crystal, method, remark, result
LaPO4(010) (monazite type) with an In(101) overlayer, r²SCAN+rVV10, this method failed a lab check: a work of adhesion's change between two substrates, ideal work of separation (W_sep) 0.39 J/m²; Wad (capped at 2γ_metal) 0.39 J/m²; Young's contact angle 104 degrees
I4/mcm CuAl2(101) on F-43m GaAs(110), r²SCAN+rVV10, -, shortest film–substrate distance 2.33 Å; interface dipole 0.24 eV